Computed values

amorphous InGaZnO_x (In/Ga/Zn molar ratio 2/1/1), Ga atom (with a share of the trapped electrons; neighbours O at 1.85, 1.87 and 1.90 Å; nearest metal In at 2.80 Å; 1.52 Å from the defect) at an O vacancy with one H 2.1 Å away (charge -1; as H on metal; the missing O was bonded to 2 In and 1 Ga; the metals nearest to the vacant site are Ga at 1.5 Å, In at 1.7 Å, In at 2.3 Å, Ga at 3.8 Å and In at 3.9 Å); DFT (r2SCAN) (remark: a learned potential made the glass; metals trap two of the electrons, and in HSE06 such forms are almost never as stable as charge +1); excess s-electron population in the atomic sphere over that of the same atom in the absence of the defect 0.05